Simulation summary

Sc6CoAl3 in P21/m
functional: DFT (r2SCAN)
cell volume per atom: 19.7 Å3/atom

SrZnAsBr in R3̄m, rhombohedral
functional: r2SCAN+rVV10 shifted to the HSE06 gap
refractive index at 589 nm (E ⊥ c): 3.20
refractive index n in the crystallographic c direction at λ = 589 nm: 2.60